Calculated properties

[r²SCAN+rVV10 shifted to the HSE06 gap] C₈H₁₄O₁₂Zn in P1̄, no. 2: refractive index n at 37° from [010] (λ = 589 nm) = 1.48, RI at 589 nm (vibration direction 34° from a) = 1.64, n(589 nm) at 35° from c = 1.89
[r2SCAN] intermetallic Nb₆RhSn in Pm3̄, no. 200: cell volume per atom = 18 Å³/atom